Simulation summary

We ran GGA-PBEsol on a Sr2Bi2O2Te3(010) slab [C2/m, #12] (thickness t = 8.5 Å) and found that its calculated band gap is 0.90 eV.

We ran r²SCAN on a Hf2NiGeSi(010) slab [C2/m, #12] (thickness t = 5.8 Å) and found that its calculated band gap is 0.00 eV.

We ran GGA-PBEsol on CsK2I3 [I4/mmm] and found that its calculated band gap is 3.79 eV.

When UIrAl [P-62m] is calculated with GGA-PBEsol, the calculated band gap is 0.00 eV.